Computed values

With PET-OMAD-S (machine-learned potential), we obtain for In4Al2N5P (Cm) (+2.4% biaxial strain in the (001) plane) a ΔE vs. the undeformed cell of 12.47 meV per atom and an average in-plane stress (tensile positive) of 5.409 GPa.
With MACE-MPA-0+D3(BJ) (machine-learned potential), we obtain for ordered Ge0.25Si0.75O2 (No. 71) (+4.5% [010]/[001] shear strain) a ΔE vs. the undeformed cell of 5.243 meV per atom and a τ of 4.582 GPa.
Calculations on ordered Ge0.5Si0.5O2 (No. 150) (+2% (0001) biaxial strain, out-of-plane dimension fixed) with PET-OMat-S (machine-learned potential) yield a ΔE vs. the undeformed cell of 3.154 meV per atom and an average in-plane stress (tensile positive) of 1.416 GPa.
Calculations on O9Pb3TiZr2 (No. 8) (+0.75% uniaxial strain parallel to [001]) with CHGNet 0.3.0+D3(BJ) (machine-learned potential) yield a ΔE vs. the undeformed cell of 0.253 meV per atom and a σ_uniaxial (tensile > 0) of 0.771 GPa.
Calculations on La4O9Y2 (No. 12) (+1.6% (001) biaxial strain, out-of-plane dimension fixed) with LDA yield a ΔE vs. the undeformed cell of 6.703 meV per atom and an average in-plane stress (tensile positive) of 4.329 GPa.
Calculations on ordered Ta0.5Nb0.5P (No. 5) (+1% (010) biaxial strain, out-of-plane dimension fixed) with PBE yield a ΔE vs. the undeformed cell of 4.609 meV per atom and an average in-plane stress (tensile positive) of 4.770 GPa.
With PET-OMAD-S (machine-learned potential), we obtain for ordered Cs0.5Rb0.5CuHfN2 (No. 121) (biaxially strained by +1.5% in the (001) plane) a ΔE vs. the undeformed cell of 5.677 meV per atom and an average in-plane stress (tensile positive) of 3.235 GPa.
With MACE-MPA-0 (machine-learned potential), we obtain for Co7Mo3Ti3 (No. 160) (biaxially strained by +0.75% in the (11-20) plane) a ΔE vs. the undeformed cell of 1.237 meV per atom and an average in-plane stress (tensile positive) of 2.019 GPa.
With LDA, we obtain for Fe4LaP12 (No. 204) (biaxially strained by +0.75% in the (001) plane) a ΔE vs. the undeformed cell of 1.961 meV per atom and an average in-plane stress (tensile positive) of 3.000 GPa.
Calculations on α-cristobalite silica (No. 92) (-2% uniaxial strain parallel to [001]) with Tersoff (force field) yield a ΔE vs. the undeformed cell of 0.888 meV per atom and a σ_uniaxial (tensile > 0) of -0.908 GPa.
Calculations on ordered Hf0.5Zr0.5O2 (No. 59) (-0.8% uniaxial strain parallel to [100]) with SevenNet-l3i5 (machine-learned potential) yield a ΔE vs. the undeformed cell of 0.451 meV per atom and a σ_uniaxial (tensile > 0) of -1.572 GPa.
With PBEsol, we obtain for BaSrTi2O6 (P4mm) (+2% biaxial strain in the (110) plane, other dimensions held) a ΔE vs. the undeformed cell of 9.484 meV per atom and an average in-plane stress (tensile positive) of 6.028 GPa.
Calculations on NiPt2Si4Ti (No. 6) (biaxially strained by +2.4% in the (010) plane) with PET-OMat-S (machine-learned potential) yield a ΔE vs. the undeformed cell of 6.295 meV per atom and an average in-plane stress (tensile positive) of 2.888 GPa.
With LAK, we obtain for Mo3Te3Tl (No. 176) (biaxially strained by -1.5% in the (10-10) plane) a ΔE vs. the undeformed cell of 4.886 meV per atom and an average in-plane stress (tensile positive) of -1.751 GPa.
Calculations on BaFe2O6Pb (No. 123) (biaxially strained by -1.6% in the (001) plane) with MACE-MPA-0 (machine-learned potential) yield a ΔE vs. the undeformed cell of 4.100 meV per atom and an average in-plane stress (tensile positive) of -3.295 GPa.
With PET-OMat-S (machine-learned potential), we obtain for La2YLuO6 (Pm) (-1.6% biaxial strain in the (100) plane) a ΔE vs. the undeformed cell of 5.466 meV per atom and an average in-plane stress (tensile positive) of -3.742 GPa.
Calculations on LaO9Ta3 (No. 12) (+0.8% uniaxial strain parallel to [001]) with PBEsol yield a ΔE vs. the undeformed cell of 0.466 meV per atom and a σ_uniaxial (tensile > 0) of 1.459 GPa.
Calculations on ordered Hg0.5Cd0.5S0.5Te0.5 (No. 156) (+1.5% axial strain along [11-20] at fixed cross-section) with Stillinger-Weber (force field) yield a ΔE vs. the undeformed cell of 1.448 meV per atom and a σ_uniaxial (tensile > 0) of 1.075 GPa.
With r2SCAN+D3(BJ), we obtain for ordered In0.5Ga0.5P0.25Sb0.75 (No. 38) (biaxially strained by +2.4% in the (001) plane) a ΔE vs. the undeformed cell of 7.887 meV per atom and an average in-plane stress (tensile positive) of 1.756 GPa.
Calculations on Ge3Si (P-6m2) (+1% uniaxial strain along [0001]) with PBEsol yield a ΔE vs. the undeformed cell of 1.050 meV per atom and a σ_uniaxial (tensile > 0) of 1.600 GPa.
Calculations on ordered Hf0.5Ti0.5NbN2 (No. 10) (-1% uniaxial strain parallel to [001]) with PET-OMat-S (machine-learned potential) yield a ΔE vs. the undeformed cell of 0.798 meV per atom and a σ_uniaxial (tensile > 0) of -2.325 GPa.
Calculations on HfO4Sn (No. 164) (biaxially strained by +2% in the (0001) plane) with LDA yield a ΔE vs. the undeformed cell of 13.41 meV per atom and an average in-plane stress (tensile positive) of 8.146 GPa.
Calculations on PbF2 (Fm-3m) (+2.4% biaxial strain in the (001) plane) with vdW-DF yield a ΔE vs. the undeformed cell of 6.650 meV per atom and an average in-plane stress (tensile positive) of 2.345 GPa.
Calculations on SnSi5 (P3m1) (-2.4% biaxial strain in the (0001) plane) with LDA yield a ΔE vs. the undeformed cell of 15.39 meV per atom and an average in-plane stress (tensile positive) of -4.835 GPa.